Computed values

Formula	Symmetry	Theory	Remark	Result
YZn4Ga2	Cmmm	r2SCAN meta-GGA	metallic, and in good metals electrons carry most of the heat	K/μ 1.87; compressional wave velocity 4.63 km/s; shear-wave speed cs 2.58 km/s; mean sound velocity vm 2.88 km/s; Debye temp. 334 K; κ_min 0.83 W/mK
TiRhIr6	Fm-3m	r2SCAN meta-GGA	-	Bader volume averaged over Ti sites 8.3 Å^3; Bader volume averaged over Rh sites 12.8 Å^3; Bader volume averaged over Ir sites 15.4 Å^3
Co3Si	Cmcm	r2SCAN meta-GGA	-	d ln M/d ln V 1.54; hydrostatic bulk modulus 226 GPa
C24H26Cl2N4O12	P2/c	r²SCAN+rVV10	-	hole eff. mass (c direction) 22 mₑ; hole effective mass along the b axis 48 mₑ
BaAu11Zn	C2/m	r2SCAN meta-GGA	-	volume per atom 19.4 Å3/atom
Ba5Sn4	C2/m	r2SCAN meta-GGA	-	density of states at the Fermi energy 0.19 per eV per atom
Ge(BF4)2	C2/m	r²SCAN+rVV10	elastically unstable	stiffness matrix element C46 -17.0 GPa
KPrGeSe4	P21	r²SCAN+rVV10	-	per-atom electron population of the occupied K(3p) states 6.0; occupied K 3p band center relative to the valence band maximum -13.31 eV; per-atom electron population of the occupied Pr(5d) states 1.8; per-atom electron population of the occupied Ge(4s) states 1.2; occupied Ge 4s band center relative to the valence band maximum -9.37 eV; per-atom electron population of the occupied Ge(4p) states 2.3
LiAcOTe	P4/nmm	r²SCAN + spin-orbit coupling	-	spin splitting of the valence band 0.00 meV; valence-band spin-splitting constant 0.00 eV Å; SOC-induced conduction-band spin splitting 0.00 meV; spin-splitting coefficient α for conduction electrons 0.00 eV Å
CoGeIrO6	P-31c	HSE06 hybrid DFT	-	calculated band gap 1.17 eV
lithiomarsturite (LiCa2Mn2Si5O14(OH))	-	r²SCAN+U	-	compression modulus 101 GPa
Ni2VTe3	P21/m	r²SCAN+rVV10	-	density of states at the Fermi energy 0.41 per eV per atom